We ran PET-MAD (a learned potential) on C hopping along O-Si⁴⁺-O at a thick Si(001)/SiO2 interface, model A (around 18: Si-O-Si 136° and 129°) at +0.7% strain and found that its formation energy relative to the atom in crystalline Si is 5.18 eV and its migration barrier is 1.62 eV. When Si hopping along O-Si⁴⁺-O at a Si(110)/SiO2 interface, model D (around 29: Si-O-Si 158° and 144°) is calculated with r2SCAN (CP2K, on a learned potential's structure), the formation energy relative to the atom in crystalline Si is 4.60 eV and the energy change in the hop is -1.33 eV. We ran PET-MAD (a learned potential) on -5.0%-strained Si(111)/SiO2 interface model A with Ge migrating across site 3 on the Si³⁺–O–Si⁴⁺ path (θ(Si–O–Si) = 124°) and found that its formation energy relative to the atom in crystalline Si is 4.73 eV and its energy change in the hop is 0.640 eV.